First-principles data

SnGe2Si7 (Imm2), substitutional Ga impurity at the Si site (site 4 of 7), 1 in 35 by r²SCAN+rVV10 (remark: doubtful) → substitution energy 0.3 eV
antiperovskite PdCu3N, substitutional P impurity at the N site, 1 in 7 by HSE06 → substitution energy -0.6 eV